{"formula": "a shorted capacitor of polar (Pca21) Hf0.5Zr0.5O2 (001) between Cr(110) electrodes", "case": "8 cation planes thick, ordered alloy, bcc Cr strained to fit the film, abrupt single-domain model, polarization counted from cubic fluorite, polarized from bottom to top, with one O moved from the film's outermost layer into the electrode at the top interface, one per 79 Å², neutral cell, planes counted from the interface that the polarization points away from", "xc": "r2SCAN+rVV10", "remark": "not checked against measurements; the electrode is strained by up to 5.4%", "band shift ΔE in cation layer 7 (defective minus pristine, Fermi levels aligned) [eV]": -0.08, "band shift ΔE in cation layer 8 (defective minus pristine, Fermi levels aligned) [eV]": -0.09}